First-principles data

When the band of the Si-O stretch of OH bonded to Hf and Si (mixed with the torsion of OH bonded to Si; 2 modes per cell) at the reacting site before the step Hf-O-H* + GaMe3 → Hf-O-GaMe2* + CH4 (earlier: HfCl4 binds at O-H and loses Cl as HCl, then H2O replaces the grafted group's Cl with OH, releasing HCl (three times)) on α-cristobalite SiO2(101) with 4.9 single silanols per nm² (1.6 nm² cell) is calculated with r2SCAN+rVV10 (remark: not checked against measurements), the absolute IR intensity A per cell (E-field perpendicular to the surface) is 35 km/mol.